Within DFT-r2SCAN, Rb2LiNp3O12 (No. 166) is found to have a magnitude of e²qQ/h at the Li site of 0.033 MHz, a highest Li NQR frequency of 0.016 MHz, an EFG tensor eigenvalue Vzz for Np of 118 ×10²¹ V/m² and a η of the EFG at Np of 0.19.
Within DFT-r2SCAN, Sr2Ru2P2N (No. 12) is found to have a magnitude of e²qQ/h at the N site of 0.664 MHz and a highest N NQR frequency of 0.627 MHz.
Within r2SCAN+rVV10, CrBrF6 (No. 4) is found to have a magnitude of e²qQ/h at the Br site of 1159 MHz and a highest Br NQR frequency of 581 MHz.
Fr2RbZrOF5 (No. 107) was studied in DFT-r2SCAN, where its magnitude of e²qQ/h at the O site equals 2.96 MHz and its highest O NQR frequency equals 0.889 MHz.
Cu3Zn(OH)6Cl2 (R-3m) was studied in r2SCAN+U, where its magnitude of e²qQ/h at the Cl site equals 5.33 MHz and its highest Cl NQR frequency equals 2.67 MHz.
Within DFT-r2SCAN, CaMgZn (No. 14) is found to have a magnitude of e²qQ/h at the Mg site of 5.09 MHz, a highest Mg NQR frequency of 1.36 MHz, an EFG tensor eigenvalue Vzz for Zn of -1.71 ×10²¹ V/m², a η of the EFG at Zn of 0.97, a magnitude of e²qQ/h at the Zn site of 5.04 MHz and a highest Zn NQR frequency of 1.34 MHz.
Within DFT-r2SCAN, Sc2Ni4ZnGa3 (No. 115) is found to have a magnitude of e²qQ/h at the Zn site of 13.2 MHz and a highest Zn NQR frequency of 3.95 MHz.
Within r2SCAN+rVV10, CeSbOS2 (P21/m) is found to have a magnitude of e²qQ/h at the O site of 0.338 MHz and a highest O NQR frequency of 0.096 MHz.
Ba2NiBiN (No. 123) was studied in r2SCAN+rVV10, where its magnitude of e²qQ/h at the Ni site equals 1.54 MHz, its highest Ni NQR frequency equals 0.768 MHz, its EFG tensor eigenvalue Vzz for Bi equals 84.1 ×10²¹ V/m², its η of the EFG at Bi equals 0.00, its magnitude of e²qQ/h at the Bi site equals 858 MHz and its highest Bi NQR frequency equals 143 MHz.
Within DFT-r2SCAN, MnPdAu4 (C2/m) is found to have a magnitude of e²qQ/h at the Pd site of 98.7 MHz and a highest Pd NQR frequency of 29.1 MHz.
ScNi2Rh (P4/mmm) was studied in DFT-r2SCAN, where its magnitude of e²qQ/h at the Ni site equals 7.04 MHz, its highest Ni NQR frequency equals 3.53 MHz, its EFG tensor eigenvalue Vzz for Rh equals -7.56 ×10²¹ V/m² and its η of the EFG at Rh equals 0.00.
NbVO4 (C2) was studied in r2SCAN+U, where its magnitude of e²qQ/h at the V site equals 7.40 MHz and its highest V NQR frequency equals 1.52 MHz.
Within DFT-r2SCAN, CrRh4Ge2 (R-3m) is found to have a magnitude of e²qQ/h at the Ge site of 2.96 MHz and a highest Ge NQR frequency of 0.493 MHz.
C6H4Cl2N2NiS (Pmma) was studied in r2SCAN+rVV10, where its magnitude of e²qQ/h at the N site equals 2.43 MHz, its highest N NQR frequency equals 2.30 MHz, its EFG tensor eigenvalue Vzz for S equals 20.7 ×10²¹ V/m², its η of the EFG at S equals 0.23, its magnitude of e²qQ/h at the S site equals 34.8 MHz and its highest S NQR frequency equals 17.5 MHz.
MoPt6Ga (No. 123) was studied in DFT-r2SCAN, where its magnitude of e²qQ/h at the Ga site equals 0.860 MHz and its highest Ga NQR frequency equals 0.430 MHz.
Within r2SCAN+rVV10, Rb2ZrBi2 (Ibam) is found to have a magnitude of e²qQ/h at the Zr site of 27.8 MHz, a highest Zr NQR frequency of 8.35 MHz, an EFG tensor eigenvalue Vzz for Bi of 36.8 ×10²¹ V/m², a η of the EFG at Bi of 0.17, a magnitude of e²qQ/h at the Bi site of 376 MHz and a highest Bi NQR frequency of 62.5 MHz.
TiPd2Pt (No. 63) was studied in DFT-r2SCAN, where its magnitude of e²qQ/h at the Pd site equals 82.6 MHz and its highest Pd NQR frequency equals 24.7 MHz.
Within r2SCAN+rVV10, CrV2S6 (No. 13) is found to have a magnitude of e²qQ/h at the V site of 5.18 MHz and a highest V NQR frequency of 1.02 MHz.
Within DFT-r2SCAN, TmRu2Ge2 (No. 139) is found to have a magnitude of e²qQ/h at the Ge site of 29.0 MHz and a highest Ge NQR frequency of 4.83 MHz.
Mn2CuGa4 (I4/mmm) was studied in DFT-r2SCAN, where its magnitude of e²qQ/h at the Cu site equals 2.25 MHz, its highest Cu NQR frequency equals 1.13 MHz, its EFG tensor eigenvalue Vzz for Ga equals 8.72 ×10²¹ V/m², its η of the EFG at Ga equals 0.80, its magnitude of e²qQ/h at the Ga site equals 36.0 MHz and its highest Ga NQR frequency equals 19.9 MHz.
NbNiZn (No. 51) was studied in DFT-r2SCAN, where its magnitude of e²qQ/h at the Ni site equals 3.35 MHz, its highest Ni NQR frequency equals 1.82 MHz, its EFG tensor eigenvalue Vzz for Zn equals 5.24 ×10²¹ V/m², its η of the EFG at Zn equals 0.54, its magnitude of e²qQ/h at the Zn site equals 15.5 MHz and its highest Zn NQR frequency equals 4.41 MHz.
ReTc (No. 187) was studied in DFT-r2SCAN, where its magnitude of e²qQ/h at the Tc site equals 17.2 MHz and its highest Tc NQR frequency equals 2.87 MHz.
famatinite Cu3SbS4 was studied in DFT-r2SCAN, where its magnitude of e²qQ/h at the S site equals 26.5 MHz and its highest S NQR frequency equals 13.2 MHz.
Within r2SCAN+rVV10, TiNbTe4 (P2/m) is found to have a magnitude of e²qQ/h at the Nb site of 56.3 MHz and a highest Nb NQR frequency of 9.37 MHz.
RbEuAsS3 (No. 14) was studied in r2SCAN+rVV10, where its magnitude of e²qQ/h at the Eu site equals 188 MHz, its highest Eu NQR frequency equals 52.2 MHz, its EFG tensor eigenvalue Vzz for As equals -18.7 ×10²¹ V/m², its η of the EFG at As equals 0.26, its magnitude of e²qQ/h at the As site equals 141 MHz and its highest As NQR frequency equals 71.2 MHz.
Within DFT-r2SCAN, InGeF7 (P21) is found to have a magnitude of e²qQ/h at the Ge site of 27.2 MHz and a highest Ge NQR frequency of 4.52 MHz.
Within DFT-r2SCAN, La2Pd3InGe4 (No. 115) is found to have a magnitude of e²qQ/h at the In site of 112 MHz and a highest In NQR frequency of 18.6 MHz.
MgAu2In (Pm) was studied in DFT-r2SCAN, where its magnitude of e²qQ/h at the In site equals 122 MHz and its highest In NQR frequency equals 20.4 MHz.
MgPdGa (No. 62) was studied in DFT-r2SCAN, where its magnitude of e²qQ/h at the Pd site equals 46.1 MHz, its highest Pd NQR frequency equals 13.0 MHz, its EFG tensor eigenvalue Vzz for Ga equals -5.41 ×10²¹ V/m², its η of the EFG at Ga equals 0.80, its magnitude of e²qQ/h at the Ga site equals 22.4 MHz and its highest Ga NQR frequency equals 12.3 MHz.
SrCa2Zn2Ga2 (No. 166) was studied in DFT-r2SCAN, where its magnitude of e²qQ/h at the Ca site equals 2.07 MHz, its highest Ca NQR frequency equals 0.444 MHz, its EFG tensor eigenvalue Vzz for Zn equals 9.08 ×10²¹ V/m², its η of the EFG at Zn equals 0.00, its magnitude of e²qQ/h at the Zn site equals 26.8 MHz and its highest Zn NQR frequency equals 8.04 MHz.
Ca2BiTaO6 (No. 11) was studied in DFT-r2SCAN, where its magnitude of e²qQ/h at the Ta site equals 2605 MHz and its highest Ta NQR frequency equals 558 MHz.
Within DFT-r2SCAN, EuIn2 (No. 194) is found to have a magnitude of e²qQ/h at the In site of 82.9 MHz and a highest In NQR frequency of 13.8 MHz.